DFT results

α-cristobalite SiO2 (101) with silanol number αOH = 4.9 nm⁻² (single silanols), C atom (in C4H11NSi; bonded to 3 H and Si; one of 2 alike) of the adsorbed product of the step O-SiMe2(NMe2)* + H → O-SiMe2(NMeCH2)* + H2 (earlier: SiMe2(NMe2)2 binds at O-H and loses NMe2 as HNMe2), surface coverage 0.61 nm⁻²
functional: r²SCAN ΔSCF on r²SCAN+rVV10 geometries
remark: its lab check passed, but had no case like this; the product may have lower forms
EB(C 1s) (adsorbate-free surface E_vac = 0, calibrated to one experimental line): 289.95 eV